Calculated properties

[PBE] MgIn2SbP (P63mc, hexagonal): bulk modulus = 43 GPa